| formula | space group | theory | energy of formation [eV per atom] | experiment |
|---|---|---|---|---|
| V12Fe5B2 | Cmmm, orthorhombic | r2SCAN | -0.25 | - |
| LiMgH3 | C2/m, monoclinic | r2SCAN | -0.31 | - |
| Cu3Si | Pmmn, orthorhombic | r2SCAN+rVV10 | -0.07 | Cu3Si (phase not stated): formation enthalpy = -13.6 kJ/mol |
| VRhGa2 | R-3m, rhombohedral | r2SCAN | -0.44 | - |
| YCdAsO | P4/nmm, tetragonal | HSE06 | -1.83 | - |
| KAlBi | I41/amd, tetragonal | r2SCAN | -0.28 | - |
| Fe4Ru7PdSn4 | P-43m, cubic | r2SCAN | -0.14 | - |
| Cu3Sb2 | P3, trigonal | r2SCAN+rVV10 | 0.02 | - |
| Ti15CrGa8 | P-6m2, hexagonal | r2SCAN | -0.43 | - |
| TbMnAsTe | Pmmn, orthorhombic | r2SCAN+rVV10 | -1.17 | - |
| Hf3Ti2Co2Pd13 | P4/mmm, tetragonal | PBEsol | -0.72 | - |
| NaBiO2 | Fdd2, orthorhombic | optB86b-vdW | -1.47 | - |
| LaSbS | P4/nmm, tetragonal | rev-vdW-DF2 | -1.67 | - |
| RhInSb2 | Cmce, orthorhombic | r2SCAN+rVV10 | -0.31 | - |
| SrHf2CoP4 | Cmcm, orthorhombic | r2SCAN | -1.09 | - |
| Zr6Si | Fmmm, orthorhombic | r2SCAN | -0.32 | - |